Simulation summary

Q: What does PET-OMAD-S (machine-learned potential) give for Hg substituting for Ga (5-fold site) in La2ZnGa3Al4 (P-4m2) (1 in 12)?
A: The ΔE_sub is -0.07 eV.

Task: estimate the hybrid DFT (HSE06) result for a (100)-oriented VPt7 surface (I4/mmm, tetragonal) (t_film = 5.8 Å).
Answer: N(E) within ~0.2 eV of EF 0.568 states/eV per atom, spin polarisation in the vicinity of the Fermi level 26.15 % and largest local spin magnetic moment μ_spin 2.241 Bohr magnetons

Task: estimate the AM05 result for Pt4Ni3Cu9 (Amm2, orthorhombic).
Answer: N(E) within ~0.4 eV of EF 0.966 states/eV per atom, spin polarisation in the vicinity of the Fermi level -19.62 % and largest local spin magnetic moment μ_spin 0.457 Bohr magnetons

Q: What does r2SCAN+D3(BJ)-ATM give for a neutral Rb vacancy in Rb2MgCdF6 (P4/mmm, tetragonal) (40-atom cell, chemical potentials of the pure elements)?
A: The ΔEf is 6.98 eV.